Calculated properties

| Compound | Space group | System | Theory | Remark | Result |
|---|---|---|---|---|---|
| Pr₂NaCl₆ | P4₂/m | - | r2SCAN+U | 4f moments left out | magnetization M 0.00 μ_B/atom |
| BeSnAsP | Cc | (22-1) surface | DFT-r2SCAN | may be polar | surface energy 1.02 J m⁻² |
| Ti₂ZrC | P6₃/mmc | - | DFT-r2SCAN | - | magnetization M 0.00 μ_B/atom |
| Y2IrO5 | C2/m | - | DFT-r2SCAN | - | calculated bandgap energy 0.32 eV |
| BaWF8 | Cmcm | - | DFT-r2SCAN | - | calculated direct band gap 3.80 eV |
| Sc₂Cd₂O₅ | Pbam | - | r2SCAN+rVV10 | - | ΔHf -2.70 eV per atom |
| Al₂O₃ | C2/m | (100)-oriented surface | DFT-r2SCAN | - | ionization potential (IP) 7.12 eV |
| Zn₂SeS | I-42d | - | r2SCAN+rVV10 | - | magnetization M 0.00 μ_B/atom |